H on an interstitial site at the (211) twin boundary in C11b-structured WSi2, lowest-energy interstitial site, one solute atom per 0.85 nm²
functional: DFT-r2SCAN
remark: not checked against measurements
segregation energy from an interstitial site in bulk WSi2 (negative if bound): -0.81 eV